Calculated properties

r2SCAN predicts that orthorhombic Ac3O4Br (No. 63) has an electron effective mass of 0.38 mₑ.

HSE06 predicts that orthorhombic Pb2SnS4 (No. 65) has a calculated lowest direct bandgap of 0.79 eV, a calculated band gap including spin-orbit coupling of 0.31 eV and a calculated lowest direct bandgap including spin-orbit interaction of 0.76 eV.